At the PBEsol level, the band of the O-H stretch of OH bonded to Hf (the 3rd highest in wavenumber of 3 such; one mode per cell) at the reacting site before the step Hf-O-H* + TiCl4 → Hf-O-TiCl3* + HCl (earlier: HfCl4 binds at O-H and loses Cl as HCl, then H2O replaces the grafted group's Cl with OH, releasing HCl (three times)) on α-cristobalite SiO2(101) with 4.9 single silanols per nm² (1.6 nm² cell) (remark: such values missed their lab check in r2SCAN+rVV10) shows a harmonic frequency of 3709 cm⁻¹.